## bare CoSi2(111), ending in a Si-Co-Si trilayer, surface Co atom (bonded to 7 Si, and to Cl of the adsorbate; 0.5 Å below the adsorbate-free surface's top heavy atom; one of 2 alike) beside reacted Cl2 (split into 2 × Cl (on Co and Si)), coverage 0.91 per nm²
RPBE ΔSCF on r2SCAN+rVV10 geometries results
remark: its lab check passed, but had no case like this; other products may be lower
core-level Co 2p3/2 binding-energy shift (relative to the substrate's own line): -0.32 eV

## adsorbate-free Co (0001) facet, surface Co atom (bonded to 9 Co, and to O of the adsorbate; 0.1 Å above the adsorbate-free surface's top heavy atom; one of 4 alike) beside reacted H2O2 (split into 2 × OH (on Co)), adsorbed at an areal density of 1.19/nm²
PBEsol ΔSCF on r2SCAN+rVV10 geometries results
remark: other products may be lower; about the mean of a spin-split line
core-level Co 2p3/2 binding-energy shift (relative to the substrate's own line): -0.16 eV